DFT results

Crystal, Space group, Theory, Remark, Result
RbC9, Cmme, r2SCAN meta-GGA, -, net moment 0.0 μB/atom
Pt on InAs(001), -, r2SCAN meta-GGA, -, interface energy -0.119 J/m²
In0.375Ga0.625As0.875Sb0.125/In0.125Al0.0625Ga0.8125As0.5625Sb0.4375 heterojunction on InP(001), -, HSE06+SOC, -, electron barrier from the first layer into the second 0.352 eV; hole barrier from the first layer into the second -0.153 eV; calculated first layer's gap 0.502 eV; calculated second layer's gap 0.700 eV
Si0.75Ge0.25/Si0.5Ge0.4375Sn0.0625 heterojunction on Si0.75Ge0.25(001), -, HSE06+SOC, -, electron barrier from the first layer into the second 0.0884 eV; hole barrier from the first layer into the second -0.390 eV; calculated first layer's gap 1.02 eV; calculated second layer's gap 0.719 eV
R-3m PtCoO2(01-12) on P63mc GaN(0001)A, -, r2SCAN+rVV10, -, shortest distance across 1.76 Å; interface dipole -0.933 eV
cubic CaO(100)/rhombohedral BaSiF6(11-20) heterointerface, -, r2SCAN+rVV10 with HSE06 band edges, -, valence offset (film less substrate) 4.47 eV; conduction offset (film less substrate) -0.530 eV
Fm-3m SrF2(111) on R-3m RbNdO2(0001), -, r2SCAN+rVV10, -, work of separation 0.153 J/m²; shortest distance across 3.00 Å; interface dipole 0.371 eV
α-Ga(111) deposited on B1 MgO(100), -, r2SCAN+rVV10, this method failed a lab check: work of separation, work of separation 0.630 J/m²
F-43m CdS(110) on Fm-3m Li2S(110), -, r2SCAN+rVV10 with HSE06 band edges, -, valence offset (film less substrate) 0.424 eV; conduction offset (film less substrate) -1.79 eV
P42/mnm IrO2(100) on F-43m AlSb(110), -, r2SCAN+rVV10 with HSE06 band edges, this method failed a lab check: a barrier's change between two metals on one substrate, electron barrier 1.24 eV; hole barrier 0.310 eV
Fd-3m La2Sn2O7(100) on Cmce Bi2TeO6(010), -, r2SCAN+rVV10 with HSE06 band edges, -, valence offset (film less substrate) -0.0219 eV; conduction offset (film less substrate) 1.45 eV
cubic MgS(100) deposited on monoclinic HfS3(001), -, r2SCAN+rVV10, -, work of separation 0.303 J/m²; shortest distance across 3.24 Å; interface dipole 0.292 eV
"Fm-3m MgO(100) on F-43m AlSb(100), fit 2", -, r2SCAN+rVV10, -, work of separation 0.669 J/m²; shortest distance across 1.85 Å; interface dipole -2.44 eV
orthorhombic Mg2SiO4(100)/orthorhombic ScAlN2(100) [wurtzite (11-20)] heterointerface, -, r2SCAN+rVV10 with HSE06 band edges, -, valence offset (film less substrate) -3.81 eV; conduction offset (film less substrate) -1.24 eV
Pd7In3, C2/m, r2SCAN+rVV10 with HSE06's edges, -, Schottky barrier for electrons against SrTiO3(001) by r2SCAN+rVV10 with HSE06's edges 0.88 eV; Schottky barrier for holes against SrTiO3(001) by r2SCAN+rVV10 with HSE06's edges 2.47 eV
ZrNbGa2Al4, P4mm, r2SCAN meta-GGA, -, density 5.44 g/cm³; energy above competing phases 67 meV/atom; cohesive energy 4.47 eV/atom; states at Fermi level 0.21 per eV per atom